Calculated properties

Ga₂B₄As₃Sb₃ [P3m1, No. 156], (0001) plane strained biaxially by +2% by DFT-r2SCAN -> lowest optical phonon at the zone centre (negative if imaginary) 50.59 cm⁻¹
NaBiSe₂ [R3̄m, No. 166] by DFT-r2SCAN -> lowest optical phonon at the zone centre (negative if imaginary) 65.77 cm⁻¹